With rev-vdW-DF2//r²SCAN+rVV10, we obtain for Sn(NMe2)4 adsorbed on bare bixbyite In2O3(111) (molecular adsorption, coverage 0.56 nm⁻²) (remark: not checked against measurements; a bond of the surface opens) an energy of adsorption, negative when adsorption is favorable of -2.49 eV.